hybrid DFT (HSE06) predicts that a Si dangling bond (backed by three Si, a model of the Pb1 centre) with added F near the interface of nitrided SiO₂/Si(001) system (located in Si, interface 2 at a distance of 0.6 Å) (remark: one site in one model; the site was built around H, so may be tight; a lower structure may be missing; not checked against measurements) has an energy released on trapping interstitial fluorine from 8.7 Å inside the silicon (positive if bound, Fermi energy at the silicon valence band top) of 2.56 eV, a fluorine binding energy relative to its interstitial position 8.7 Å into the silicon (Fermi energy at the centre of the Si band gap, positive if favourable) of 3.12 eV and a binding energy EB in the n-type limit (EF at the Si CBM, reference: F interstitial 8.7 Å into the Si, positive means bound) of 2.85 eV.